F-43m ZnSe(110)/P4mm PbTiO3(100) by r2SCAN+rVV10 => work of separation 0.572 J/m², shortest distance across 2.01 Å, interface dipole 0.503 eV
Im-3m W(110)/F-43m CuBr(110) by r2SCAN+rVV10 (remark: this method failed a lab check: work of separation) => work of separation 2.26 J/m²
Fm-3m Pt(100)/P6/mmm NbAu2(11-20), coincidence cell 4 by r2SCAN+rVV10 => work of separation 4.90 J/m², shortest distance across 2.66 Å, contact potential 0.714 eV
F-43m InAs(110)/Fm-3m SrO(100) by r2SCAN+rVV10 => work of separation 0.478 J/m², shortest distance across 2.15 Å, interface dipole 1.66 eV
Pm-3m ScPd3(111)/R-3c AlF3(0001), coincidence cell 2 by r2SCAN+rVV10 (remark: this method failed a lab check: work of separation) => work of separation 1.21 J/m²
Pnnm PtGe2(010) on Fm-3m MgO(100) by r2SCAN+rVV10 (remark: this method failed a lab check: work of separation) => work of separation 0.725 J/m²
I4/mcm Zr2Ni(110)/Im-3m W(110), coincidence cell 2 by r2SCAN+rVV10 => work of separation 4.68 J/m², shortest distance across 2.78 Å, contact potential -1.51 eV
Fm-3m Pb(100)/F-43m ZnS(110), coincidence cell 2 by r2SCAN+rVV10 (remark: this method failed a lab check: work of separation) => work of separation 0.363 J/m²
I-42d ZnSnP2(110)/Amm2 BaTiO3(010) by r2SCAN+rVV10 => work of separation 1.14 J/m², shortest distance across 2.08 Å, interface dipole 1.84 eV
Pm-3n Nb3Te(110)/I-42d AgInTe2(110) by r2SCAN+rVV10 (remark: this method failed a lab check: work of separation) => work of separation 2.69 J/m²
Fm-3m Rb2PbCl6(111)/Pmn2_1 Cu2MgSiS4(010) by r2SCAN+rVV10 => work of separation 0.405 J/m², shortest distance across 2.33 Å, interface dipole 0.451 eV
Pm-3m NbIr3(111)/R-3m MgB9N(0001) by r2SCAN+rVV10 (remark: this method failed a lab check: work of separation) => work of separation 5.92 J/m²
Fm-3m Al(111)/I-43d Bi4Si3O12(100), coincidence cell 3 by r2SCAN+rVV10 (remark: this method failed a lab check: work of separation) => work of separation 1.32 J/m²
R-3m RbLaO2(10-14)/P-3m1 La2O3(01-11) by r2SCAN+rVV10 => work of separation 0.834 J/m², shortest distance across 2.39 Å, interface dipole -1.62 eV
C2/c V2Se9(110)/P-42m AgIn5Se8(001) by r2SCAN+rVV10 => work of separation 0.258 J/m², shortest distance across 2.74 Å, interface dipole -0.0934 eV
R-3c Fe2O3(0001)/Pbcn AlTaO4(010) by r2SCAN+rVV10 => work of separation 1.75 J/m², shortest distance across 1.87 Å, interface dipole -1.07 eV
I4/mmm HfH2(101)/Fm-3m Au(100) by r2SCAN+rVV10 => work of separation 2.85 J/m², shortest distance across 2.40 Å, contact potential -1.36 eV
Pm-3m TmAu(111)/Pm-3m CuAu3(111) by r2SCAN+rVV10 => work of separation 3.03 J/m², shortest distance across 2.73 Å, contact potential -2.50 eV
P6_3/mmc WS2(0001)/R-3m GeSb2Te4(0001) by r2SCAN+rVV10 => work of separation 0.271 J/m², shortest distance across 3.53 Å, interface dipole 0.0588 eV
Fm-3m ThN(100)/Fm-3m ScB12(110), coincidence cell 3 by r2SCAN+rVV10 => work of separation 3.13 J/m², shortest distance across 2.60 Å, contact potential -2.78 eV
NbC(001)–Li(110) interface by r2SCAN+rVV10 => work of separation 1.74 J/m², work of adhesion (at most twice the metal's surface energy) 1.10 J/m², contact angle 0 degrees, spacing 1.96 Å
Im-3m Nb(110)/R-3m Sb(0001) by r2SCAN+rVV10 => work of separation 2.35 J/m², shortest distance across 2.73 Å, contact potential 0.330 eV
P4/nmm ZrSiSe(001)/Fddd RuAl2(101) by r2SCAN+rVV10 (remark: this method failed a lab check: work of separation) => work of separation 1.04 J/m²
F-43m BP(110)/F-43m AlAs(110) by r2SCAN+rVV10 => work of separation 1.58 J/m², shortest distance across 2.07 Å, interface dipole 0.980 eV